| crystal | space group | system | method | remark | result |
|---|---|---|---|---|---|
| V₃NbTi₂N₆ | #146 | - | vdW-DF-cx | - | near-Fermi-level density of states (DOS, window half-width ≈ 0.4 eV) 0.586 states/eV per atom |
| Au₉Pd₂Li | #164 | - | GGA-PBEsol | - | near-Fermi-level density of states (DOS, window half-width ≈ 0.4 eV) 0.330 states/eV per atom |
| Sc6CuAuIn4 | I4/mmm | +3% biaxial strain in the (001) plane | WC | - | near-Fermi-level density of states (DOS, window half-width ≈ 0.4 eV) 0.826 states/eV per atom |
| CoMgSb | #216 | - | GGA-PBEsol | - | near-Fermi-level density of states (DOS, window half-width ≈ 0.4 eV) 0.876 states/eV per atom |
| FeW₃ | #166 | - | HSE06 hybrid DFT | - | near-Fermi-level density of states (DOS, window half-width ≈ 0.4 eV) 0.425 states/eV per atom; maximum local spin moment 3.053 Bohr magnetons |
| AlB₂P₃ | #156 | at a pressure of 2.5 GPa | GGA-PBEsol | - | near-Fermi-level density of states (DOS, window half-width ≈ 0.4 eV) 0.132 states/eV per atom |
| Al₂MgPt₉ | #164 | same cell size and shape as Pt₉Al₂Ga | SCAN+rVV10 | - | near-Fermi-level density of states (DOS, window half-width ≈ 0.4 eV) 0.528 states/eV per atom |
| SbN2SeS | C2/m | - | SCAN+rVV10 | - | near-Fermi-level density of states (DOS, window half-width ≈ 0.4 eV) 0.324 states/eV per atom |
| Bi₃Rh₄Mn₄Sb | #215 | - | mBEEF | - | near-Fermi-level density of states (DOS, window half-width ≈ 0.4 eV) 0.661 states/eV per atom; spin polarisation near the Fermi level -2.98 %; maximum local spin moment 4.159 Bohr magnetons |
| Au3LiZn2 | P4/mmm | - | mBEEF | - | near-Fermi-level density of states (DOS, window half-width ≈ 0.4 eV) 0.249 states/eV per atom |
| TiCrRu4Ir2 | Cmmm | - | rMS-RPBEl | - | near-Fermi-level density of states (DOS, window half-width ≈ 0.4 eV) 0.945 states/eV per atom; excess enthalpy over a mechanical mixture of P4/mmm TiCrIr₆ and P4/mmm TiCrRu₆ -32.15 meV/atom |
| AuSrO₂ | #166 | - | GGA-PBEsol | - | near-Fermi-level density of states (DOS, window half-width ≈ 0.4 eV) 1.103 states/eV per atom; max. Γ phonon freq. (computed cell) 679.2 cm-1 |
| NaSe | #194 | same cell size and shape as NaS | DFT-LDA | - | near-Fermi-level density of states (DOS, window half-width ≈ 0.4 eV) 0.330 states/eV per atom |
| Pd4SiGe | Imma | - | HSE06 hybrid DFT | - | near-Fermi-level density of states (DOS, window half-width ≈ 0.4 eV) 0.138 states/eV per atom |
| VHf₃Co₄ | #229 | - | r2SCAN-L | - | near-Fermi-level density of states (DOS, window half-width ≈ 0.4 eV) 0.604 states/eV per atom; spin polarisation near the Fermi level 72.10 %; maximum local spin moment 1.653 Bohr magnetons; excess enthalpy over a mechanical mixture of Pm3̄m CoV and Pm3̄m CoHf 30.12 meV/atom |
| Zn3GaN4 | P-43m | - | HSE06 hybrid DFT | - | near-Fermi-level density of states (DOS, window half-width ≈ 0.4 eV) 0.482 states/eV per atom; VRH shear modulus G 35.98 GPa; VRH-averaged elastic modulus E 99.82 GPa; max. Γ phonon freq. (computed cell) 643.1 cm-1; excess enthalpy over a mechanical mixture of F4̄3m ZnN and F4̄3m GaN 4.248 meV/atom; isotropic Poisson ratio (VRH) 0.387 |
| Au₇Pd₂ | #162 | - | GGA-PBEsol | - | near-Fermi-level density of states (DOS, window half-width ≈ 0.4 eV) 0.383 states/eV per atom |
| Co₂LaBGe | #107 | - | rev-vdW-DF2 | - | near-Fermi-level density of states (DOS, window half-width ≈ 0.4 eV) 0.620 states/eV per atom |
| Ni₃Ta | #69 | - | GGA-PBEsol | - | near-Fermi-level density of states (DOS, window half-width ≈ 0.4 eV) 0.447 states/eV per atom |
| ordered Mg₁.₅Cd₁.₅Zn₂Sn | #139 | - | HISS | - | near-Fermi-level density of states (DOS, window half-width ≈ 0.4 eV) 0.292 states/eV per atom |
| ordered TiPtS₁.₅Se₂.₅ | #6 | +0.75% [001] uniaxial strain | optB88-vdW | - | near-Fermi-level density of states (DOS, window half-width ≈ 0.4 eV) 0.261 states/eV per atom; energy relative to the unstrained structure 0.009 meV/atom; σ (uniaxial, tension positive) 0.191 GPa |
| V3CuAg | Cmcm | - | r2SCAN+SOC | - | near-Fermi-level density of states (DOS, window half-width ≈ 0.4 eV) 0.775 states/eV per atom; excess enthalpy over a mechanical mixture of I4/mmm V₃Ag₂ and I4/mmm V₃Cu₂ 53.28 meV/atom |
| ordered Ca₅Mg₀.₅Cd₀.₅ | #139 | - | rev-vdW-DF2 | - | near-Fermi-level density of states (DOS, window half-width ≈ 0.4 eV) 1.089 states/eV per atom |
| Zn₂Cu₂La | #69 | - | GGA-PBEsol | - | near-Fermi-level density of states (DOS, window half-width ≈ 0.4 eV) 0.644 states/eV per atom |
| CoZn₂MnSe₄ | #111 | - | revTPSS | - | near-Fermi-level density of states (DOS, window half-width ≈ 0.4 eV) 0.370 states/eV per atom; spin polarisation near the Fermi level -24.42 %; maximum local spin moment 4.149 Bohr magnetons |
| Mn2AlIn | P4/mmm | - | r2SCAN+SOC | - | near-Fermi-level density of states (DOS, window half-width ≈ 0.4 eV) 0.580 states/eV per atom; maximum local spin moment 3.537 Bohr magnetons; largest orbital moment magnitude on any atom 0.010 Bohr magnetons |
| AgCuHf₂ | #35 | - | r2SCAN meta-GGA | - | near-Fermi-level density of states (DOS, window half-width ≈ 0.4 eV) 0.494 states/eV per atom; max. Γ phonon freq. (computed cell) 170.0 cm-1; excess enthalpy over a mechanical mixture of P4/nmm HfCu and P4/nmm HfAg 18.07 meV/atom |
| Ba3FeBi2O9 | P-3m1 | at 1.5 GPa | r2SCAN meta-GGA | - | near-Fermi-level density of states (DOS, window half-width ≈ 0.4 eV) 0.081 states/eV per atom; spin polarisation near the Fermi level -22.47 %; maximum local spin moment 3.863 Bohr magnetons |
| Zn₃Ag₆AuCd₂ | #12 | - | HSE06 hybrid DFT | - | near-Fermi-level density of states (DOS, window half-width ≈ 0.4 eV) 0.235 states/eV per atom; excess enthalpy over a mechanical mixture of P4/mmm AuAg₂Zn and P4/mmm CdAg₂Zn 5.122 meV/atom |
| CoLaSi₃ | #42 | - | BLYP | - | near-Fermi-level density of states (DOS, window half-width ≈ 0.4 eV) 0.373 states/eV per atom |
| ordered LaAg₃Al₀.₅Ga₁.₅ | #187 | - | HSE06 hybrid DFT | - | near-Fermi-level density of states (DOS, window half-width ≈ 0.4 eV) 0.464 states/eV per atom |
| HfTiB4 | P6/mmm | 1 + 1 superlattice | HSE06 hybrid DFT | doubtful: the average over energy may be far from the value at the Fermi level itself, and can even change the other way | near-Fermi-level density of states (DOS, window half-width ≈ 0.4 eV) 0.104 states/eV per atom |